r2SCAN gives a (111) slab of Sc (about 8 Å thick, with Zr for the outermost Sc) a work function of 4.2 eV.